First-principles data

- Ge3 Si1 (R3m), biaxially strained by +3% in the (0001) plane, cell otherwise fixed: r2SCAN calculated Eg^dir 0.178 eV
- I1 Se1 Y1 (Pmmn), ε_biax = -1% in the (001) plane: HSE06+D3 calculated Eg^dir 3.103 eV, strain energy per atom 1.759 meV per atom, mean biaxial stress (tension positive) -0.790 GPa